- the gas-phase dissociation BCl2(AsH3) → BCl2 + AsH3: CCSD(T)//ωB97X-D3(BJ) (remark: not checked against measurements) bond dissociation energy at 0 K 0.37 eV
- gas-phase dissociation AsH(tBu) → AsH + tBu: B2GP-PLYP-D3(BJ)//ωB97X-D3(BJ) (remark: not checked against measurements) bond dissociation energy at 0 K 2.21 eV
- the gas-phase dissociation BrF → Br + F: ωB97M-V//ωB97X-D3(BJ) (remark: not checked against measurements) bond dissociation energy at 0 K 2.49 eV
- the gas-phase dissociation GeF2Br2 → GeF2Br + Br: CCSD(T)//ωB97X-D3(BJ) (remark: not checked against measurements) bond dissociation energy at 0 K 3.32 eV
- cleavage of the IrCl–PF3 bond in gas-phase IrCl(PF3): r²SCAN-D4//ωB97X-D3(BJ) (remark: not checked against measurements) bond dissociation energy at 0 K 2.61 eV
- the gas-phase dissociation Al(SiH3) → Al + SiH3: ωB97M-V//ωB97X-D3(BJ) (remark: not checked against measurements) bond dissociation energy at 0 K 2.47 eV
- cleavage of the HfCl3–CF3 bond in gas-phase Hf(CF3)Cl3: ωB97M-V//ωB97X-D3(BJ) (remark: not checked against measurements) bond dissociation energy at 0 K 3.23 eV
- gas-phase dissociation RuCpMe(CO)2 → RuMe(CO)2 + Cp: r²SCAN-D4//ωB97X-D3(BJ) (remark: not checked against measurements) bond dissociation energy at 0 K 4.06 eV
- gas-phase dissociation Rh(MeCp)(C2H4) → Rh(MeCp) + C2H4: r²SCAN-D4//ωB97X-D3(BJ) (remark: not checked against measurements) bond dissociation energy at 0 K 2.17 eV
- TaF2Cl + F channel of gas-phase TaF3Cl dissociation: PBE0-D3(BJ)//ωB97X-D3(BJ) (remark: not checked against measurements) bond dissociation energy at 0 K 5.76 eV
- gas-phase dissociation SiMe2I → SiMeI + CH3: CCSD(T)//ωB97X-D3(BJ) (remark: not checked against measurements) bond dissociation energy at 0 K 2.37 eV
- cleavage of the Ru(CO)3–PF3 bond in gas-phase Ru(CO)3(PF3): r²SCAN-D4//ωB97X-D3(BJ) (remark: not checked against measurements) bond dissociation energy at 0 K 1.76 eV